{"compound": "Sn2ZnY", "space_group": "No. 129", "system": "(100) surface, film 6.5 angstroms in thickness", "method": "r2SCAN+SOC", "remark": "doubtful: it includes the strain energy of another functional's geometry", "surface energy [J/m²]": 1.0}
{"compound": "In2ZnLa3", "space_group": "No. 123", "system": "(110) surface, film 10.6 angstroms in thickness", "method": "WC", "surface energy [J/m²]": 0.9}
{"compound": "Sn2V4Nb3", "space_group": "No. 164", "system": "(11-20) surface, film 6.7 angstroms in thickness", "method": "GGA-PBEsol", "surface energy [J/m²]": 2.2}
{"compound": "Pt8Mo", "space_group": "No. 139", "system": "(110) surface, film 11.8 angstroms in thickness", "method": "LDA", "remark": "doubtful: it includes the strain energy of another functional's geometry", "surface energy [J/m²]": 2.3}
{"compound": "Heusler InPd2Sc", "system": "(110) surface, film 4.6 angstroms in thickness", "method": "PET-OMAD-S (machine-learned potential)", "surface energy [J/m²]": 1.2}
{"compound": "Pt4V", "space_group": "No. 87", "system": "(110) surface, film 4.3 angstroms in thickness", "method": "AM05", "remark": "doubtful: it includes the strain energy of another functional's geometry", "surface energy [J/m²]": 2.8}
{"compound": "GaTi4C2S", "space_group": "No. 187", "system": "(11-20) surface, film 7.8 angstroms in thickness", "method": "HSE", "remark": "doubtful: it includes the strain energy of another functional's geometry", "surface energy [J/m²]": 2.5}
{"compound": "L12 Rh3Ti", "system": "(111) surface, film 8.8 angstroms in thickness", "method": "MS-PBEl", "remark": "doubtful: it includes the strain energy of another functional's geometry", "surface energy [J/m²]": 2.4}
{"compound": "SnAuSb", "space_group": "No. 198", "system": "(001) surface, film 10.0 angstroms in thickness", "method": "r²SCAN", "surface energy [J/m²]": 0.4}
{"compound": "double perovskite WCoSr2O6", "space_group": "No. 87", "system": "(100) surface, film 8.3 angstroms in thickness", "method": "MACE-MPA-0 (machine-learned potential)", "remark": "not the ground state", "surface energy [J/m²]": 1.0}
{"compound": "2H-NiBaO3", "space_group": "No. 194", "system": "(11-20) surface, film 11.2 angstroms in thickness", "method": "r2SCAN+rVV10", "surface energy [J/m²]": 1.2}
{"compound": "SrMgLaIn", "space_group": "F-43m", "system": "(110) surface, 8.4 Å film", "method": "r²SCAN", "surface energy [J/m²]": 0.7}
{"compound": "La2LiSbO6", "space_group": "No. 14", "system": "(010) surface, film 8.6 angstroms in thickness", "method": "vdW-DF-cx", "remark": "doubtful: it includes the strain energy of another functional's geometry", "surface energy [J/m²]": 1.5}
{"compound": "BaGaGeH", "space_group": "P3m1", "system": "(11-20) surface, 8.6 Å film", "method": "MACE-MPA-0+D3(BJ) (machine-learned potential)", "surface energy [J/m²]": 0.9}
{"compound": "Al2Ag4Mg", "space_group": "No. 166", "system": "(0001) surface, film 20.8 angstroms in thickness", "method": "PET-OMat-S (machine-learned potential)", "surface energy [J/m²]": 0.6}
{"compound": "Pt3Ir", "space_group": "No. 221", "system": "(111) surface, film 13.5 angstroms in thickness", "method": "r2SCAN+D3(BJ)", "surface energy [J/m²]": 2.4}
{"compound": "SnTiS3Se", "space_group": "No. 44", "system": "(110) surface, film 10.1 angstroms in thickness", "method": "r²SCAN", "surface energy [J/m²]": 0.4}
{"compound": "Al3Ga2Mg2", "space_group": "No. 12", "system": "(100) surface, film 4.7 angstroms in thickness", "method": "HSE", "remark": "doubtful: it includes the strain energy of another functional's geometry", "surface energy [J/m²]": 0.8}
{"compound": "MoTi3C4", "space_group": "No. 12", "system": "(010) surface, film 4.6 angstroms in thickness", "method": "r²SCAN", "surface energy [J/m²]": 3.6}
{"compound": "Y2MgCa", "space_group": "No. 123", "system": "(110) surface, film 5.3 angstroms in thickness", "method": "GGA-PBEsol", "surface energy [J/m²]": 0.8}
{"compound": "Sr2Pt2In", "space_group": "C2/c", "system": "(100) surface, 9.9 Å film", "method": "r²SCAN", "surface energy [J/m²]": 0.9}
{"compound": "Ni2V4P3", "space_group": "No. 38", "system": "(010) surface, film 5.2 angstroms in thickness", "method": "r²SCAN", "remark": "doubtful", "surface energy [J/m²]": 2.0}
{"compound": "CdCN2", "space_group": "I-42d", "system": "(110) surface, 6.9 Å film", "method": "WC", "surface energy [J/m²]": 0.3}
{"compound": "rutile SnO2", "system": "(101) surface, film 5.3 angstroms in thickness", "method": "HSE", "surface energy [J/m²]": 1.5}
{"compound": "MnSrCs2Br6", "space_group": "No. 164", "system": "(10-10) surface, film 20.0 angstroms in thickness", "method": "HSE", "surface energy [J/m²]": 0.1}
{"compound": "BaAgInP2", "space_group": "C2/m", "system": "(100) surface, 12.9 Å film", "method": "HSE12", "remark": "doubtful: it includes the strain energy of another functional's geometry", "surface energy [J/m²]": 0.3}
{"compound": "Al3ZnSc3Ge2", "space_group": "No. 189", "system": "(10-10) surface, film 11.7 angstroms in thickness", "method": "LDA", "remark": "doubtful: it includes the strain energy of another functional's geometry", "surface energy [J/m²]": 1.4}
{"compound": "KMnVF6", "space_group": "P312", "system": "(11-20) surface, 8.2 Å film", "method": "GGA-PBEsol", "surface energy [J/m²]": 0.5}
{"compound": "Al5CuPtSr", "space_group": "No. 44", "system": "(010) surface, film 14.6 angstroms in thickness", "method": "SevenNet-0 (machine-learned potential)", "surface energy [J/m²]": 0.9}
{"compound": "AlNi5", "space_group": "No. 189", "system": "(10-10) surface, film 3.7 angstroms in thickness", "method": "GGA-PBEsol", "surface energy [J/m²]": 2.7}
{"compound": "SnNaF2Cl", "space_group": "No. 11", "system": "(001) surface, film 7.7 angstroms in thickness", "method": "LDA", "remark": "doubtful: it includes the strain energy of another functional's geometry", "surface energy [J/m²]": 0.3}
{"compound": "CdHg2Se2Te", "space_group": "Cmc21", "system": "(100) surface, 6.6 Å film", "method": "vdW-DF2", "remark": "doubtful: it includes the strain energy of another functional's geometry", "surface energy [J/m²]": 0.2}